sodium tetrathiotantalate (I-42m) by DFT-PBEsol => directionally averaged hole effective mass (harmonic mean) 3.447 m_e, Voigt–Reuss–Hill shear modulus 5.75 GPa, aggregate Young's modulus Y (VRH) 15.97 GPa, C11 32.06 GPa, C12 20.06 GPa, C13 20.60 GPa
SrAu2SiS3Se (P1) by DFT-PBEsol => directionally averaged hole effective mass (harmonic mean) 0.420 m_e, Voigt–Reuss–Hill shear modulus 9.34 GPa, aggregate Young's modulus Y (VRH) 25.46 GPa, Poisson's ratio νH in the Hill approximation 0.363, vL (polycrystal) 2.674 km s⁻¹
Zn2HgSe3 (Imm2) by MGGAC => directionally averaged hole effective mass (harmonic mean) 0.334 m_e
AuCaO2 (C2/m) by rVV10 => directionally averaged hole effective mass (harmonic mean) 0.559 m_e